DFT results

Mn2OCl2 (space group P-3m1) by DFT-r2SCAN => largest atomic moment 4.25 μB, magnetisation 0.00 T, lead of parallel spins over the best other order -67 meV per magnetic atom